formula & space group & case & functional & remark & result \\
\hline
Nb2Pt9Au & P4/mmm & neutral Au-on-Nb antisite, 24-atom cell & r2SCAN & - & average nearest-neighbor outward relaxation at the defect site 0.037 Å; largest atomic shift in the host crystal 0.084 Å \\
ordered AlP$_{0.4}$Sb$_{0.6}$(100) slab & Imm2, no. 44 & 8.3 Å thick film & MACE-MPA-0 (machine-learned potential) & - & surface formation energy 0.54 J/m2 \\
Zr$_{2}$GaN & R3m, no. 160 & neutral missing zirconium atom (site 1 of 2), 28-atom supercell & HISS & - & near-Fermi-level density of states (DOS, window half-width ≈ 0.4 eV) 0.296 states/eV per atom \\
Zr$_{2}$O(001) slab & P4$_{2}$/mnm, no. 136 & 9.8 Å thick film & HSE12s & doubtful: it includes the strain energy of another functional's geometry & surface formation energy 1.87 J/m2 \\
ordered Hf$_{0.375}$Zr$_{0.625}$N & R$\bar{3}$m, no. 166 & fluorine substituting for nitrogen (next to 3 Hf and 3 Zr), sublattice concentration 1/16 & r2SCAN+SOC & - & near-Fermi-level density of states (DOS, window half-width ≈ 0.4 eV) 0.314 states/eV per atom \\
HfNiGe$_{2}$(100) slab & P4/nmm, no. 129 & 9.5 Å thick film & MACE-MPA-0 (machine-learned potential) & - & surface formation energy 1.58 J/m2 \\
Ge$_{9}$Si$_{2}$C & P3m1, no. 156 & - & PBEsol+D3(BJ) & - & near-Fermi-level density of states (DOS, window half-width ≈ 0.4 eV) 0.102 states/eV per atom \\
MnCu$_{4}$S$_{5}$(100) slab & I$\bar{4}$, no. 82 & 4.0 Å thick film & HSE06 & - & calculated band gap 0.00 eV \\